First-principles data

[DD-PBE0 on HSE06 geometries] β-Si3N4 (space group P63/m), B on Si's site next to Si on N's site, charge +1, spin 1/2, on the N site with 3 Si at a mean 1.73 Å, about C1 symmetry, nucleus: Si with 1 N at 1.94 Å, 1 B at 2.17 Å and 2 Si at 2.21 Å, part of the defect and with the most spin (remark: the isotropic part lacks core polarization): Fermi-contact hyperfine coupling a for silicon-29 = -263 MHz, ²⁹Si anisotropic HFCC A_aniso (A∥ = A_iso + 2A_aniso) = -60.8 MHz
[harmonic transition-state theory on optB88-vdW//rev-vdW-DF2] reaction Rh(cod)(Cp)* → Rh(cod)* + (Cp)* on Rh(211) precovered with 7.3 CO per nm², 1.78 nm² cell, cod: 1,5-cyclooctadiene (remark: the same calculation in rev-vdW-DF2 missed its lab check on clean surfaces' barriers; may be too fast, as any rise to the separated fragments isn't counted): log₁₀ of the reaction probability per gas-surface collision at 300 °C, without blocking by the layer = 0.0
[r²SCAN+rVV10//rev-vdW-DF2] reaction HMe-amd* → Me-amd* + H* on Al/Cu-terminated θ-CuAl2(101), HMe-amd: N,N'-dimethylacetamidine, Me-amd: N,N'-dimethylacetamidinate (remark: not checked against measurements): energy change of the surface reaction, each species adsorbed on its own = -0.42 eV
[rev-vdW-DF2//r²SCAN+rVV10] a rearranged form of amorphous SiO2 with free OH, after adsorbing 0.7 HCl per nm², 1.45 nm² cell (remark: a rebuilt layer, which a real surface needn't reach; one patch of a glass that a learned potential made): modification-induced vacuum level shift, measured against the potential deep inside the slab = 0.03 eV
[ωB97X-D3(BJ)] gaseous RhH(PH2)Cl(CO)2 (remark: a species has a lower, rearranged form): permanent electric dipole moment (μ) = 4.47 D
[r²SCAN+rVV10//rev-vdW-DF2] surface reaction SiHBr_ads → SiBr_ads + H_ads on tetragonal MoSi₂(110) terminated by both Mo and Si atoms (remark: not checked against measurements): energy change of the surface reaction, each species adsorbed on its own = 0.14 eV
[r2SCAN meta-GGA] single Cl atom inserted into amorphous W₄N, in one cell, at the most stable site, with nearby atoms W 2.39, W 2.43, W 2.53, W 2.54, W 2.55, W 2.61, W 2.95 Å away (remark: a most stable site has a host atom moved to another place, and a lower one may have been missed; a learned potential made the glass): Cl Bader charge = -0.81 e, approximate partial volume of Cl = 15.4 Å³, largest shift in a host atom's position (one nitrogen atom) = 2.83 Å
[rev-vdW-DF2] bare Cu(100), ordered monolayer of the thiol C6H5F9S (R-SH → RS* + ½ H2, R = 1H,1H,2H,2H-perfluorohexyl), 2.25 molecules per nm², 1 per cell (remark: not checked against measurements): substrate work function before coating = 4.81 eV
[PBE0-D3(BJ)/SMD//B3LYP-D4] the aqueous cleavage of the Si-N bond of Si(NH2)(OH)2-NH2 (a cluster model of silicon nitride) by OH⁻ with N(CH3)4⁺, 3 further explicit waters, etchant at 1 mol/L, its parts already together, associative path (remark: this method missed its lab check; the change with temperature is unreliable; ωB97M-V's Si-N barriers are far below those from measured etch rates): log10 k (Eyring, per bond, k in s⁻¹, 80 °C, 1 M preassociated etchant) = 3.7
[DD-r²SCAN] 3C-GaP, Cd_Ga-Zn_Ga associate, most stable geometry for each charge state (remark: not checked against measurements): lowest principal elastic dipole moment at charge -1 and E_F = E_v (positive sign: defect expands the lattice) = -0.2 eV, second-largest principal value of the elastic dipole tensor P_ij at q = -1 with the Fermi level at the valence band edge (positive sign for expansion) = 6.8 eV, largest principal elastic dipole component, q = -1, Fermi level referenced to and set at the VBM (positive sign for lattice dilation) = 7.3 eV
[r²SCAN on HSE06 geometries] sapphire (Al₂O₃), Y_Al-Zr_Al associate, charge -1, spin 1, about C1 symmetry, nucleus: Zr with 6 O at 2.09 to 2.22 Å, part of the defect and with the most spin (remark: not checked against measurements; the sign means little, as η is near 1): ⁹¹Zr nuclear quadrupole coupling constant (NQCC) = -27.1 MHz
[RPBE on r²SCAN geometries] Ag (space group Fm-3m, No. 225), point defect Sc_Ag (remark: not checked against measurements): heat of solution of Sc from bulk scandium = -0.48 eV